First-principles data

Q: What does DFT-r2SCAN give for tetragonal Mo4B (space group P4_2/mnm, No. 136)?
A: The ΔE_f is -0.15 eV atom⁻¹.

Task: estimate the DFT-r2SCAN result for monoclinic Ti2Sc2O7 (space group C2/m, No. 12).
Answer: ΔE_f -3.56 eV atom⁻¹

Task: estimate the r2SCANh result for LiMoS2 (space group P-1).
Answer: ΔE_f -1.16 eV atom⁻¹

Task: estimate the DFT-r2SCAN result for hexagonal Ru7C (space group P-6m2, No. 187) (no spin).
Answer: ΔE_f 0.15 eV atom⁻¹